formula & system & method & remark & result \\
\hline
tellurium–osmium neutral-atom pair in isolation & lowest electronic state found, relative to the separate atoms & scalar-relativistic ωB97M-V & not checked against measurements; lacks spin-orbit coupling, which matters here & potential energy of interaction with the atoms 1.2 Å apart 131.0 eV; potential energy of interaction with the atoms 1.3 Å apart 85.69 eV; potential energy of interaction with the atoms 1.4 Å apart 54.98 eV; potential energy of interaction with the atoms 1.5 Å apart 34.41 eV; potential energy of interaction with the atoms 1.6 Å apart 20.94 eV; potential energy of interaction with the atoms 1.8 Å apart 6.452 eV \\
molybdenum–silver neutral-atom pair in isolation & lowest electronic state found, relative to the separate atoms & scalar-relativistic ωB97M-V & not checked against measurements & potential energy of interaction with the atoms 2.2 Å apart -0.022 eV; potential energy of interaction with the atoms 2.4 Å apart -0.941 eV \\
carbon–vanadium neutral-atom pair in isolation & lowest electronic state found, relative to the separate atoms & scalar-relativistic PBE0 & not checked against measurements & potential energy of interaction with the atoms 0.8 Å apart 55.62 eV; potential energy of interaction with the atoms 0.9 Å apart 29.88 eV; potential energy of interaction with the atoms 1 Å apart 14.89 eV; potential energy of interaction with the atoms 1.1 Å apart 6.360 eV; potential energy of interaction with the atoms 1.2 Å apart 1.445 eV; potential energy of interaction with the atoms 1.3 Å apart -1.348 eV \\
copper–rubidium neutral-atom pair in isolation & lowest electronic state found, relative to the separate atoms & scalar-relativistic ωB97M-V & not checked against measurements & potential energy of interaction with the atoms 1.2 Å apart 45.56 eV; potential energy of interaction with the atoms 1.3 Å apart 29.33 eV; potential energy of interaction with the atoms 1.4 Å apart 18.86 eV; potential energy of interaction with the atoms 1.5 Å apart 12.08 eV; potential energy of interaction with the atoms 1.6 Å apart 7.698 eV; potential energy of interaction with the atoms 1.8 Å apart 2.945 eV \\
carbon–lanthanum neutral-atom pair in isolation & lowest electronic state found, relative to the separate atoms & scalar-relativistic MP2 & not checked against measurements; less sure, as one determinant describes the pair poorly & potential energy of interaction with the atoms 0.3 Å apart 2556.7 eV; potential energy of interaction with the atoms 1.1 Å apart 33.67 eV \\
bromine–palladium neutral-atom pair in isolation & lowest electronic state found, relative to the separate atoms & scalar-relativistic Hartree-Fock & not checked against measurements & potential energy of interaction with the atoms 0.7 Å apart 776.6 eV; potential energy of interaction with the atoms 0.8 Å apart 481.0 eV; potential energy of interaction with the atoms 0.9 Å apart 298.2 eV; potential energy of interaction with the atoms 1 Å apart 183.1 eV; potential energy of interaction with the atoms 1.1 Å apart 113.4 eV; potential energy of interaction with the atoms 1.2 Å apart 71.31 eV \\
potassium–mercury neutral-atom pair in isolation & lowest electronic state found, relative to the separate atoms & scalar-relativistic ωB97M-V & not checked against measurements & potential energy of interaction with the atoms 2.2 Å apart 3.107 eV; potential energy of interaction with the atoms 2.4 Å apart 1.712 eV; potential energy of interaction with the atoms 2.6 Å apart 0.909 eV; potential energy of interaction with the atoms 2.8 Å apart 0.451 eV; potential energy of interaction with the atoms 3 Å apart 0.196 eV; potential energy of interaction with the atoms 3.25 Å apart 0.038 eV \\
chlorine–potassium neutral-atom pair in isolation & lowest electronic state found, relative to the separate atoms & scalar-relativistic PBE0 & not checked against measurements & potential energy of interaction with the atoms 1 Å apart 86.79 eV; potential energy of interaction with the atoms 1.1 Å apart 56.98 eV; potential energy of interaction with the atoms 1.2 Å apart 38.89 eV; potential energy of interaction with the atoms 1.3 Å apart 27.81 eV; potential energy of interaction with the atoms 1.4 Å apart 19.82 eV; potential energy of interaction with the atoms 1.5 Å apart 13.53 eV \\
cesium–thallium neutral-atom pair in isolation & lowest electronic state found, relative to the separate atoms & scalar-relativistic ωB97M-V & not checked against measurements & potential energy of interaction with the atoms 0.9 Å apart 603.0 eV; potential energy of interaction with the atoms 1 Å apart 384.0 eV; potential energy of interaction with the atoms 1.1 Å apart 248.4 eV \\
tin–platinum neutral-atom pair in isolation & lowest electronic state found, relative to the separate atoms & scalar-relativistic ωB97M-V & not checked against measurements & potential energy of interaction with the atoms 0.9 Å apart 493.5 eV; potential energy of interaction with the atoms 1 Å apart 312.8 eV \\
an isolated pair of neutral Zn and I atoms & lowest electronic state found, relative to the separate atoms & scalar-relativistic MP2 & not checked against measurements & potential energy of interaction with the atoms 1.3 Å apart 43.72 eV; potential energy of interaction with the atoms 1.4 Å apart 28.22 eV; potential energy of interaction with the atoms 1.5 Å apart 17.99 eV; potential energy of interaction with the atoms 1.6 Å apart 11.16 eV; potential energy of interaction with the atoms 1.8 Å apart 3.508 eV; potential energy of interaction with the atoms 2 Å apart 0.177 eV \\
silver–barium neutral-atom pair in isolation & lowest electronic state found, relative to the separate atoms & scalar-relativistic MP2 & not checked against measurements; less sure, as one determinant describes the pair poorly & potential energy of interaction with the atoms 1.6 Å apart 21.66 eV \\
carbon–hafnium neutral-atom pair in isolation & lowest electronic state found, relative to the separate atoms & scalar-relativistic MP2 & not checked against measurements; lacks spin-orbit coupling, which matters here & potential energy of interaction with the atoms 1.5 Å apart -2.688 eV; potential energy of interaction with the atoms 1.6 Å apart -4.153 eV \\
sulfur–palladium neutral-atom pair in isolation & lowest electronic state found, relative to the separate atoms & scalar-relativistic LDA & not checked against measurements & potential energy of interaction with the atoms 0.25 Å apart 7895.5 eV; potential energy of interaction with the atoms 0.3 Å apart 5231.8 eV; potential energy of interaction with the atoms 0.35 Å apart 3633.7 eV; potential energy of interaction with the atoms 0.4 Å apart 2538.6 eV; potential energy of interaction with the atoms 0.45 Å apart 1814.6 eV; potential energy of interaction with the atoms 0.5 Å apart 1331.8 eV \\
an isolated pair of neutral In and Ta atoms & lowest electronic state found, relative to the separate atoms & scalar-relativistic CCSD(T) & not checked against measurements; lacks spin-orbit coupling, which matters here & potential energy of interaction with the atoms 1.1 Å apart 173.2 eV; potential energy of interaction with the atoms 1.2 Å apart 114.0 eV; potential energy of interaction with the atoms 1.3 Å apart 75.66 eV; potential energy of interaction with the atoms 1.4 Å apart 50.56 eV; potential energy of interaction with the atoms 1.5 Å apart 33.97 eV; potential energy of interaction with the atoms 1.6 Å apart 22.88 eV \\
scandium–tin neutral-atom pair in isolation & lowest electronic state found, relative to the separate atoms & scalar-relativistic PBE0 & not checked against measurements & potential energy of interaction with the atoms 0.6 Å apart 1026.8 eV; potential energy of interaction with the atoms 0.7 Å apart 595.4 eV; potential energy of interaction with the atoms 0.8 Å apart 366.5 eV; potential energy of interaction with the atoms 0.9 Å apart 237.3 eV; potential energy of interaction with the atoms 1 Å apart 159.0 eV; potential energy of interaction with the atoms 1.1 Å apart 108.3 eV \\
germanium–yttrium neutral-atom pair in isolation & lowest electronic state found, relative to the separate atoms & scalar-relativistic Hartree-Fock & not checked against measurements & potential energy of interaction with the atoms 0.7 Å apart 609.4 eV; potential energy of interaction with the atoms 0.8 Å apart 365.8 eV; potential energy of interaction with the atoms 0.9 Å apart 232.9 eV; potential energy of interaction with the atoms 1 Å apart 153.6 eV; potential energy of interaction with the atoms 1.1 Å apart 102.9 eV; potential energy of interaction with the atoms 1.2 Å apart 69.30 eV \\
zirconium–platinum neutral-atom pair in isolation & lowest electronic state found, relative to the separate atoms & scalar-relativistic PBE0 & not checked against measurements; lacks spin-orbit coupling, which matters here & potential energy of interaction with the atoms 1.8 Å apart -0.821 eV; potential energy of interaction with the atoms 2 Å apart -4.161 eV \\
rubidium–tellurium neutral-atom pair in isolation & lowest electronic state found, relative to the separate atoms & scalar-relativistic r2SCAN & not checked against measurements & potential energy of interaction with the atoms 0.7 Å apart 975.6 eV; potential energy of interaction with the atoms 0.8 Å apart 592.9 eV; potential energy of interaction with the atoms 0.9 Å apart 372.8 eV; potential energy of interaction with the atoms 1 Å apart 244.8 eV; potential energy of interaction with the atoms 1.1 Å apart 166.3 eV; potential energy of interaction with the atoms 1.2 Å apart 115.1 eV \\
palladium–osmium neutral-atom pair in isolation & lowest electronic state found, relative to the separate atoms & scalar-relativistic ωB97M-V & not checked against measurements; lacks spin-orbit coupling, which matters here & potential energy of interaction with the atoms 1.1 Å apart 151.4 eV; potential energy of interaction with the atoms 1.2 Å apart 93.21 eV; potential energy of interaction with the atoms 1.3 Å apart 57.44 eV; potential energy of interaction with the atoms 1.4 Å apart 35.58 eV; potential energy of interaction with the atoms 1.5 Å apart 21.99 eV; potential energy of interaction with the atoms 1.6 Å apart 13.45 eV \\
lithium–indium neutral-atom pair in isolation & lowest electronic state found, relative to the separate atoms & scalar-relativistic r2SCAN & not checked against measurements & potential energy of interaction with the atoms 1.4 Å apart 7.186 eV; potential energy of interaction with the atoms 1.5 Å apart 5.008 eV; potential energy of interaction with the atoms 1.6 Å apart 3.456 eV; potential energy of interaction with the atoms 1.8 Å apart 1.538 eV; potential energy of interaction with the atoms 2 Å apart 0.439 eV; potential energy of interaction with the atoms 2.2 Å apart -0.305 eV \\
helium–niobium neutral-atom pair in isolation & lowest electronic state found, relative to the separate atoms & scalar-relativistic LDA & not checked against measurements & potential energy of interaction with the atoms 0.3 Å apart 742.6 eV; potential energy of interaction with the atoms 0.35 Å apart 532.4 eV; potential energy of interaction with the atoms 0.4 Å apart 387.5 eV; potential energy of interaction with the atoms 0.45 Å apart 284.7 eV; potential energy of interaction with the atoms 0.5 Å apart 211.4 eV; potential energy of interaction with the atoms 0.6 Å apart 121.1 eV \\
barium–lead neutral-atom pair in isolation & lowest electronic state found, relative to the separate atoms & scalar-relativistic LDA & not checked against measurements; lacks spin-orbit coupling, which matters here & potential energy of interaction with the atoms 2 Å apart 7.379 eV; potential energy of interaction with the atoms 2.2 Å apart 2.496 eV; potential energy of interaction with the atoms 2.4 Å apart 0.220 eV; potential energy of interaction with the atoms 2.6 Å apart -0.813 eV; potential energy of interaction with the atoms 2.8 Å apart -1.429 eV \\
silicon–cobalt neutral-atom pair in isolation & lowest electronic state found, relative to the separate atoms & scalar-relativistic MP2 & not checked against measurements & potential energy of interaction with the atoms 0.5 Å apart 750.8 eV; potential energy of interaction with the atoms 0.6 Å apart 433.2 eV; potential energy of interaction with the atoms 0.7 Å apart 258.6 eV; potential energy of interaction with the atoms 0.8 Å apart 150.3 eV; potential energy of interaction with the atoms 0.9 Å apart 87.33 eV; potential energy of interaction with the atoms 1 Å apart 49.41 eV \\
krypton–molybdenum neutral-atom pair in isolation & lowest electronic state found, relative to the separate atoms & scalar-relativistic PBE0 & not checked against measurements & potential energy of interaction with the atoms 1.3 Å apart 58.06 eV; potential energy of interaction with the atoms 1.4 Å apart 39.21 eV; potential energy of interaction with the atoms 1.5 Å apart 26.63 eV; potential energy of interaction with the atoms 1.6 Å apart 18.17 eV; potential energy of interaction with the atoms 1.8 Å apart 8.626 eV; potential energy of interaction with the atoms 2 Å apart 4.373 eV \\
nitrogen–gallium neutral-atom pair in isolation & lowest electronic state found, relative to the separate atoms & scalar-relativistic ωB97M-V & not checked against measurements & potential energy of interaction with the atoms 0.125 Å apart 10349.9 eV; potential energy of interaction with the atoms 0.15 Å apart 7455.8 eV; potential energy of interaction with the atoms 0.2 Å apart 4226.1 eV; potential energy of interaction with the atoms 0.25 Å apart 2638.8 eV; potential energy of interaction with the atoms 0.3 Å apart 1777.7 eV; potential energy of interaction with the atoms 0.35 Å apart 1243.3 eV \\
an isolated pair of neutral Mg and As atoms & lowest electronic state found, relative to the separate atoms & scalar-relativistic PBE0 & not checked against measurements & potential energy of interaction with the atoms 0.2 Å apart 7588.3 eV; potential energy of interaction with the atoms 0.25 Å apart 4780.4 eV; potential energy of interaction with the atoms 0.3 Å apart 3130.2 eV; potential energy of interaction with the atoms 0.35 Å apart 2121.3 eV; potential energy of interaction with the atoms 0.4 Å apart 1483.7 eV; potential energy of interaction with the atoms 0.45 Å apart 1071.9 eV \\
an isolated pair of neutral C and Ag atoms & lowest electronic state found, relative to the separate atoms & scalar-relativistic CCSD(T) & not checked against measurements & potential energy of interaction with the atoms 0.15 Å apart 9285.9 eV; potential energy of interaction with the atoms 0.2 Å apart 5471.1 eV; potential energy of interaction with the atoms 0.25 Å apart 3438.4 eV; potential energy of interaction with the atoms 0.3 Å apart 2249.1 eV; potential energy of interaction with the atoms 0.35 Å apart 1531.9 eV; potential energy of interaction with the atoms 0.4 Å apart 1085.3 eV \\
an isolated pair of neutral C and Kr atoms & lowest electronic state found, relative to the separate atoms & scalar-relativistic LDA & not checked against measurements & potential energy of interaction with the atoms 0.9 Å apart 69.45 eV; potential energy of interaction with the atoms 1 Å apart 42.66 eV; potential energy of interaction with the atoms 1.1 Å apart 26.00 eV; potential energy of interaction with the atoms 1.2 Å apart 15.76 eV; potential energy of interaction with the atoms 1.3 Å apart 9.491 eV; potential energy of interaction with the atoms 1.4 Å apart 5.642 eV \\
chlorine–chromium neutral-atom pair in isolation & lowest electronic state found, relative to the separate atoms & scalar-relativistic LDA & not checked against measurements & potential energy of interaction with the atoms 0.5 Å apart 833.7 eV; potential energy of interaction with the atoms 0.6 Å apart 490.0 eV; potential energy of interaction with the atoms 0.7 Å apart 294.2 eV; potential energy of interaction with the atoms 0.8 Å apart 171.7 eV; potential energy of interaction with the atoms 0.9 Å apart 102.4 eV; potential energy of interaction with the atoms 1 Å apart 64.29 eV \\
an isolated pair of neutral B and Fe atoms & lowest electronic state found, relative to the separate atoms & scalar-relativistic r2SCAN & not checked against measurements & potential energy of interaction with the atoms 1.4 Å apart -1.378 eV; potential energy of interaction with the atoms 1.5 Å apart -2.314 eV \\
lithium–calcium neutral-atom pair in isolation & lowest electronic state found, relative to the separate atoms & scalar-relativistic r2SCAN & not checked against measurements & potential energy of interaction with the atoms 0.3 Å apart 671.6 eV; potential energy of interaction with the atoms 0.35 Å apart 470.2 eV; potential energy of interaction with the atoms 0.4 Å apart 337.9 eV; potential energy of interaction with the atoms 0.45 Å apart 249.5 eV; potential energy of interaction with the atoms 0.5 Å apart 189.4 eV; potential energy of interaction with the atoms 0.6 Å apart 118.2 eV \\